Computed values

Crystal  Case  Theory  Remark  log10(θ) at adsorption-desorption equilibrium for the intact molecule, 250 °C, reactions ignored
amorphous SiO2 with 4.1 OH per nm²  Mo(CO)6 adsorbed, 1.45 nm² cell, gas at 10 Pa  transition-state theory on HSE06-D3(BJ)//r2SCAN+rVV10  not checked against measurements; one patch of a glass that a learned potential made; the slab has a lower form  -6.0